a shorted capacitor of polar (Pca21) Hf0.5Zr0.5O2 (001) between Ti-ended TiN(111) electrodes (8 cation planes thick, ordered alloy, rock-salt TiN strained to fit the film, abrupt single-domain model, polarization counted from cubic fluorite, polarized from bottom to top, with one added O atom between cation planes 3 and 4 from the bottom, one per 79 Å², neutral cell, planes counted from the interface that the polarization points away from) was studied in r2SCAN+rVV10 (remark: not checked against measurements; the film became distorted at an interface), where its shift of the local bands in cation layer 1 caused by the defect, measured from the Fermi energy equals 0.12 eV, its shift of the local bands in cation layer 2 caused by the defect, measured from the Fermi energy equals 0.39 eV, its shift of the local bands in cation layer 3 caused by the defect, measured from the Fermi energy equals 0.60 eV, its shift of the local bands in cation layer 4 caused by the defect, measured from the Fermi energy equals 0.62 eV, its shift of the local bands in cation layer 5 caused by the defect, measured from the Fermi energy equals 0.56 eV and its shift of the local bands in cation layer 6 caused by the defect, measured from the Fermi energy equals 0.42 eV.
An O atom (bonded to 3 In and 1 Ga; to 2 In and 1 Ga without the defect; 2.91 Å from the defect) at an O vacancy (charge +2; the missing O was bonded to 4 In; nearest metals In at 2.0 Å, In at 2.2 Å, In at 2.3 Å, In at 2.3 Å and Ga at 3.4 Å) in a-InGaZnO (In:Ga:Zn = 10:1:1) was studied in HSE06 on r2SCAN geometries (remark: such values missed their lab check; a learned potential made the glass), where its ¹⁷O QCC (C_Q) equals -4.03 MHz.
Within r2SCAN, Cu_i at the Sb-terminated core of the 90° Shockley partial in cubic GaSb (F-43m) (Burgers vector 1/6⟨112⟩, line along ⟨110⟩, glide plane (111), core structure: glide set, with the double-period reconstruction, one defect per 17.3 Å of line) (remark: this method missed its lab check in Si; the core shifts or is rebuilt, so it depends on the defects' spacing; includes the potential of a charged line, which depends on the cell) is found to have a binding energy to the dislocation (positive = attractive) for a mid-gap Fermi level, charge state -3 at the core and +1 in the bulk of 1.17 eV.
An Al–vacancy defect pair (Al_Zr–V_O) in HfZrO4 (Pc) (polar orthorhombic phase, Hf and Zr in alternate (001) planes, charge 0, spin 1/2, on the O site with 2 Hf and 2 Zr at a mean 2.19 Å, about C1 symmetry, nucleus: Hf with 6 O at 2.03 to 2.23 Å, 3.52 Å from the atom with the most spin) was studied in DD-PBE0 on HSE06 geometries (remark: hardly checked against measurements for such a metal; the isotropic part lacks core polarization), where its ¹⁷⁷Hf Fermi contact hyperfine interaction equals 83.8 MHz and its ¹⁷⁷Hf anisotropic hyperfine parameter b (A∥ = a + 2b) equals 10.3 MHz.
SiMe3(NHSiMe3) adsorbed on bare monoclinic HfO2(001) (coverage 0.95 per nm², reacted: split into SiC3H10N (on Hf) and SiC3H9 (on O), 1 Si-N bond opened) was studied in RPBE-D3//r2SCAN+rVV10 (remark: not checked against measurements; the surface is metastable, as it has a lower form; other products may be lower), where its reactive adsorption energy from the gas (negative if exothermic) equals -2.39 eV.
Within r2SCAN, a Zn atom (bonded to 4 O; 3.95 Å from the defect) at an O vacancy (charge +2; the missing O was bonded to 1 Ga and 2 Zn; nearest metals Zn at 1.7 Å, Ga at 2.6 Å, Zn at 3.1 Å, Zn at 3.2 Å and Ga at 3.3 Å) in amorphous gallium zinc oxide with an atomic Ga:Zn ratio of 1:2 (remark: such values missed their lab check; a learned potential made the glass) is found to have a ⁶⁷Zn C_Q of 48.0 MHz and an EFG asymmetry parameter η of 0.17.
The band of the Hf-O stretch of OH bonded to Hf and two La (mixed with the skeletal bend at La bonded to eight O; one mode per cell) at the reacting site before the step O-HfCl3* + H2O → O-HfCl2(OH)* + HCl (earlier: HfCl4 binds at O-H and loses Cl as HCl) on hydroxyl-terminated hexagonal La2O3(0001) with a surface OH density of 10.0 nm⁻² (simulation cell of 1.2 nm²) was studied in PBEsol (remark: not checked against measurements; one of several forms of this termination), where its infrared intensity I_⊥ (per cell, field perpendicular to the surface plane) equals 2.1 km/mol.
A Si–Y defect pair (Si_Zr–Y_Zr) in monoclinic ZrO2 (P21/c) (charge 0, spin 1/2, about C1 symmetry, nucleus: Zr with 7 O at 2.05 to 2.31 Å, 2.12 Å from the atom with the most spin) was studied in PBEsol on HSE06 geometries (remark: a lower, rearranged state exists; the isotropic part is numerically unsure by about 3 MHz; the isotropic part lacks core polarization), where its ⁹¹Zr isotropic hyperfine coupling constant equals 16.0 MHz.
Fe impurity in cubic Ni3Si (Pm-3m) (element-rich limits at μ_i = μ_i(pure element) or where a vacancy formation energy reaches zero, other compounds neglected) was studied in r2SCAN (remark: not checked against measurements), where its Q_int (equilibrium, Ni-rich, from the most stable site) equals 4.85 eV and its Q_int (equilibrium, Si-rich, from the most stable site) equals 4.79 eV.
Within HSE06, Ge-site Ga in rutile GeO2 (charge 0, spin 1/2, about Cs symmetry, nucleus: O with 2 Ge at 1.97 to 2.00 Å and 1 Ga at 2.06 Å, with the most spin) is found to have an isotropic part of the ¹⁷O hyperfine tensor of -54.9 MHz, a ¹⁷O dipolar hyperfine coupling T (A∥ = a_iso + 2T) of -123 MHz, an e²qQ/h for ¹⁷O of -11.2 MHz, an EFG asymmetry parameter η of 0.40, a Voronoi atomic spin population ρ of 0.805 electrons and a site-projected net spin of s character (PAW sphere) of 0.013 electrons.
Within HSE06, a Mg–P defect pair (Mg_Si–P_Si) in 4H-SiC (P63mc) (4H polytype, charge 0, spin 1/2, on the quasi-cubic site of Si and the quasi-cubic site of Si, about C1 symmetry, nucleus: Si with 4 C at 1.85 to 1.89 Å, 1.85 Å from the atom with the most spin) is found to have a Voronoi atomic spin population ρ of 0.001 electrons, a site-projected net spin of s character (PAW sphere) of -0.003 electrons, a p-orbital spin population in the atom's PAW sphere of -0.008 electrons and a d-projected spin magnetization within the atom's PAW sphere of 0.009 electrons.
monoclinic HfO2, space group P21/c, doped with potassium (6.25% of cation sites) and containing 4.69% compensating oxygen vacancies (stress-free, Hf30K2O61 SQS supercell, one configuration) was studied in r2SCAN+rVV10, where its mean Born dynamical charge of K equals 1.26 e, its mean Born dynamical charge of Hf equals 5.04 e and its mean Born dynamical charge of O equals -2.52 e.
The reaction Sn(NH2)* + 3 F* → Sn vacancy + SnF3(NH2)(g) at a top Sn atom (originally bonded to 5 O and 1 F) on fluorinated rutile SnO2(110), with 9.3 F per nm² (1.29 nm² cell) was studied in rev-vdW-DF2//r2SCAN+rVV10 (remark: not checked against measurements; a state may be metastable; sensitive to the slab's thickness), where its E_des of the etch product equals 4.73 eV.
Os impurity in trigonal Ni2Al3 (P-3m1) (element-rich limits at μ_i = μ_i(pure element) or where a vacancy formation energy reaches zero, other compounds neglected) was studied in PBEsol on r2SCAN geometries (remark: the same calculation in r2SCAN missed its lab check; this route is in doubt), where its activation energy for Al-vacancy-mediated diffusion at equilibrium under Ni-rich conditions, referenced to the most stable site equals 3.46 eV and its Al-rich equilibrium activation enthalpy of diffusion via V_Al, with its most stable site as the zero of energy equals 7.08 eV.
One C atom captured by the Ir monovacancy in tetragonal IrO2 (P42/mnm) (C coordinated by 3 O) was studied in PBEsol on rescaled r2SCAN geometries (remark: not checked against measurements), where its E_b of interstitial C to the vacancy (no ZPE, E_b > 0 for attraction) equals 4.44 eV and its zero-point-corrected vacancy binding energy E_bind of interstitial C (ZPE from r2SCAN, positive when binding is favorable) equals 4.41 eV.
Within r2SCAN+rVV10//rev-vdW-DF2, the reaction Sc(cyclo[CCHCHCHCH])(Cp)* → Sc(Cp)* + cyclo[CCHCHCHCH]* on Sc/Si-terminated ScSi(010) (axes c < a < b) (remark: this method puts whole depositions too far uphill) is found to have an energy change of the surface reaction, each species adsorbed on its own of 1.58 eV.
Within HSE06 on r2SCAN geometries, AlP (F-43m) with C on 6.25% of the P sites (1.5×10²¹ cm⁻³) (periodic array of neutral dopants, at the undoped r2SCAN lattice, no spin-orbit coupling) (remark: this method missed its lab check) is found to have a calculated bandgap shift of the undoped host with the same number of holes and a uniform compensating background of 0.023 eV, a hole optical mass in the jellium-doped pure host at equal carrier density of 0.637 m_e and an unscreened plasma energy E_p of the host crystal with the same hole density compensated by jellium instead of dopant ions of 1.81 eV.
Within PBEsol, the band of the bend of GeH bonded to B and two Ge (mixed with the Ge-B stretch of BH2 bonded to two Ge; skeletal bend at GeH bonded to B and two Ge; the lower in wavenumber of 2 such; one mode per cell) at the reacting site after the step BH3(g) → BH2* + H* (at the two atoms of one dimer (bare Ge and bare Ge)) on (2×1) reconstruction of clean Ge(001) (simulation cell of 2.6 nm²) (remark: not checked against measurements; other bonds also changed, which the equation doesn't show; the product may have lower forms) is found to have an infrared intensity I_⊥ (per cell, field perpendicular to the surface plane) of 0.5 km/mol.
An ordered monolayer of C6H6O (R-OH → RO* + ½ H2, R = phenyl) on unmodified nickel (111) (packing density 3.85 molecules/nm², 2 per supercell) was studied in BEEF-vdW on rev-vdW-DF2 geometries (remark: not checked against measurements), where its work function of the bare surface equals 5.27 eV.
V_O–N complex near the a-HfO2/a-InGa3Zn2O8 interface (1.4 angstroms inside the InGa3Zn2O8 (amorphous) from interface 1) was studied in HISS (remark: one site in one model; the glass itself may hold the carrier; includes a wider rearrangement of the stack; the same calculation in HSE06 missed its lab check), where its (+1/-1) charge transition level above the a-InGa3Zn2O8 VBM equals 3.30 eV.
A Zr atom (bonded to 4 N, and to O of the surface) of intact adsorbed Zr(NMe2)4 on clean (100) surface of MgO (surface concentration Γ = 0.71 nm⁻²) was studied in PBEsol ΔSCF on r2SCAN+rVV10 geometries (remark: its lab check passed, but had no case like this; its calibration, in a metal, may not carry over; less sure for a transition metal in a compound), where its E_B(Zr 3d5/2) (adsorbate-free surface E_vac = 0, calibrated to one experimental line) equals 184.78 eV.
Within RPBE on r2SCAN geometries, Zn diffusion via vacancies in trigonal V2N (P-31m) (substituting for V, as a complex with a vacant V site) (remark: not checked against measurements; a structure wasn't relaxed in its final electronic state; activation energies built on it missed their lab check) is found to have an activation energy for migration within the (001) plane of 2.53 eV, an upper bound on the 3D migration barrier of 2.70 eV and an E_saddle,max (solute hops) − E_min (solute–vacancy pair) of 0.49 eV.
O interstitial near the amorphous HfO2/amorphous InGaZn4O7 interface (2.4 Å from interface 1 on the a-HfO2 side, q = +2: 3 Hf + 1 O neighbours, q = -2: 4 Hf neighbours, E_F = E_VBM(a-InGaZn4O7), O2 molecule as reference) was studied in r2SCAN (remark: one site in one model; its depth differs with its charge; not checked against measurements), where its defect formation energy in charge state +1 equals 0.78 eV.
transition state 1 in the aqueous-phase Sc–O scission of the Sc2O3 model cluster Sc(OH)2(H2O)-OSc(OH)2(H2O) by HCl (3 further explicit waters, etchant at 1 mol/L, its parts already together, a path on which the metal first binds the new group; at this point: Sc-Cl forms) was studied in ωB97M-V/SMD//B3LYP-D4, where its Wiberg index of the scissile Sc–O bond to the leaving group equals 0.44 and its Wiberg bond index of the forming Sc–Cl bond equals 0.19.